DFT results

| Compound | Case | Theory | Remark | Result |
|---|---|---|---|---|
| PH$_3$ on the pristine bixbyite Y$_2$O$_3$ (111) surface | coverage 0.52 per nm², intact | r²SCAN+rVV10 | not checked against measurements | adsorption energy (negative if bound) -0.65 eV |
| SiMe4 adsorbed on hydroxylated monoclinic HfO2(-111), with 2.3 terminal OH and 2.3 bridging OH per nm² | coverage 0.76 per nm², intact | HSE06-D3//r²SCAN+rVV10 | not checked against measurements | adsorption energy (negative if bound) -0.77 eV |
| SiBr$_4$ on beta-Si$_3$N$_4$ (0001) having 6.0 NH$_2$/nm² plus 6.0 NH/nm² | coverage 0.67 per nm², intact | HSE06-D3//r²SCAN+rVV10 | not checked against measurements | adsorption energy (negative if bound) -0.56 eV |
| Mo(110) with adsorbed NH$_3$ and no other surface species or termination layer | coverage 0.89 per nm², intact | vdW-DF2 | the same calculation in r2SCAN+rVV10 missed its lab check | adsorption energy (negative if bound) -0.87 eV |
| H/m-WO$_3$(001) (bare surface) | coverage 0.92 per nm² | HSE06-D3//r²SCAN+rVV10 | not checked against measurements; the program warned about an electronic state; the gap nearly closes, so it's sensitive to the cell and method | adsorption energy (negative if bound) -2.78 eV; E(adsorbate/surface) − E(surface) − ½E(H$_2$) -0.51 eV |
| HI on Ru(0001) | - | optB88-vdW//rev-vdW-DF2 | the same calculation in rev-vdW-DF2 missed its lab check; some starts fell apart, so it may be short-lived | adsorption energy E$_{ads}$ (negative = bound) -0.77 eV |
| AlCl3 on freestanding 1L-WSe2 | coverage 0.66 per nm², intact | r²SCAN+rVV10 | not checked against measurements; counts from the monomer, though the vapour can be largely dimers | adsorption energy (negative if bound) -0.76 eV |
| CO$_2$(ads) on bare β-phase Ga$_2$O$_3$(010) | coverage 0.73 per nm², intact | RPBE-D3//r²SCAN+rVV10 | the surface is metastable, as it has a lower form | adsorption energy (negative if bound) -0.83 eV |
| atomic H adsorbed on bare anatase TiO2(101) | coverage 0.86 per nm² | r²SCAN+rVV10 | not checked against measurements; a self-trapped state could be lower; the gap nearly closes, so it's sensitive to the cell and method | adsorption energy (negative if bound) -2.34 eV; E(adsorbate/surface) − E(surface) − ½E(H$_2$) 0.00 eV |
| SiF$_3$N(CH$_3$)$_2$ on Si-terminated C54-TiSi$_2$(111) | - | optB88-vdW//rev-vdW-DF2 | the same calculation in rev-vdW-DF2 missed its lab check | adsorption energy E$_{ads}$ (negative = bound) -0.62 eV; formation energy relative to CH$_4$(g), NH$_3$(g), SiH$_4$(g), HF(g) and H$_2$(g) -3.40 eV |
| SiBr$_3$CH$_3$ on Si-terminated Mo$_3$Si(110) | - | r²SCAN+rVV10//rev-vdW-DF2 | the same calculation in rev-vdW-DF2 missed its lab check; an adsorbed state has a lower form, perhaps behind a barrier | adsorption energy E$_{ads}$ (negative = bound) -0.69 eV; reaction energy of formation from gaseous CH$_4$, SiH$_4$, HBr and H$_2$ -3.04 eV |
| Al(C$_2$H$_5$)$_3$ adsorbed on the Al/Rh-terminated RhAl(110) surface | - | r²SCAN+rVV10//rev-vdW-DF2 | the same calculation in rev-vdW-DF2 missed its lab check | adsorption energy E$_{ads}$ (negative = bound) -1.99 eV; formation energy, ΔE$_{form}$, using solid Al, CH$_4$ gas and H$_2$ gas as references 2.90 eV |
| pyridine adsorbed on bare α-quartz SiO2(0001), closed by siloxane bridges | coverage 0.70 per nm², intact | ωB97M-V//r²SCAN+rVV10 | not checked against measurements | adsorption energy (negative if bound) -0.44 eV |
| N$_2$O adsorbed on Rh(111) already carrying 6.0 Cl adatoms per square nanometre | 1.01 nm² cell | r²SCAN+rVV10//rev-vdW-DF2 | the same calculation in rev-vdW-DF2 missed its lab check on clean surfaces; the slab's lower magnetic state isn't used | adsorption energy E$_{ads}$ (negative = bound) -0.66 eV; change in E$_{ads}$ with respect to the pristine surface (positive = less strongly bound) 0.13 eV |
| MeOH adsorbed on Si(111), with one H on each top Si atom | coverage 0.87 per nm², intact | rev-vdW-DF2//r²SCAN+rVV10 | not checked against measurements | adsorption energy (negative if bound) -0.18 eV |
| adsorbed SiH$_2$ on hydroxylated alpha-Al$_2$O$_3$(0001), 15.3 bridging OH/nm² | coverage 0.73 per nm², intact | rev-vdW-DF2//r²SCAN+rVV10 | not checked against measurements | adsorption energy (negative if bound) -1.83 eV |
| GeH$_4$/AlN(10-10), clean surface | coverage 1.08 per nm², intact | RPBE-D3//r²SCAN+rVV10 | not checked against measurements; at best metastable, as a reacted form is lower in r2SCAN+rVV10 | adsorption energy (negative if bound) -0.54 eV |
| SiH$_2$Cl$_2$ on the rutile SnO$_2$(110) facet, hydroxylated with 4.7 terminal and 4.7 bridging OH per nm² | coverage 0.78 per nm², intact | rev-vdW-DF2//r²SCAN+rVV10 | not checked against measurements; depends on the slab's thickness | adsorption energy (negative if bound) -0.35 eV |
| MeOH adsorbed on bare CoSi2(111), ending in a Si-Co-Si trilayer | coverage 0.91 per nm², intact | r²SCAN+rVV10 | not checked against measurements | adsorption energy (negative if bound) -0.79 eV |
| SiMe3(NHSiMe3) adsorbed on bare θ-TaN(0001), ending in Ta | coverage 1.12 per nm², intact | vdW-DF2 | the same calculation in r2SCAN+rVV10 missed its lab check; the surface is metastable, as it has a lower form; at best metastable, as a reacted form is lower in r2SCAN+rVV10 | adsorption energy (negative if bound) -0.55 eV |
| cyclo[CH(SiI$_3$)CHCHCHCH] on Ni-terminated δ-Ni$_2$Si(100) (axes b < a < c) | - | RPBE//rev-vdW-DF2 | the same calculation in rev-vdW-DF2 missed its lab check | adsorption energy E$_{ads}$ (negative = bound) -0.63 eV; reaction energy of formation from gaseous HI, SiH$_4$, CH$_4$ and H$_2$ 4.25 eV |
| Ru(EtCp)2 adsorbed on Si0.5Ge0.5(100)-(2×1), with one Cl on each dimer atom | coverage 0.82 per nm², intact | r²SCAN+rVV10 | not checked against measurements; the gap nearly closes, so it's sensitive to the cell and method; one random arrangement of the alloy | adsorption energy (negative if bound) -0.70 eV |
| InMe3 adsorbed on TiN(111), with a full layer of O in the places of the next N | coverage 1.08 per nm², intact | rev-vdW-DF2 | not checked against measurements; an idealized termination; at best metastable, as a reacted form is lower in r2SCAN+rVV10 | adsorption energy (negative if bound) -0.56 eV |
| AlEt3 adsorbed on bare NiSi(010), in the setting Pnma, whose b is the shortest axis | coverage 0.89 per nm², intact | r²SCAN+rVV10 | not checked against measurements; the thin slab distorts; counts from the monomer, though the vapour can be largely dimers; the surface is metastable, as it has a lower form; at best metastable, as a reacted form is lower in r2SCAN+rVV10 | adsorption energy (negative if bound) -1.75 eV |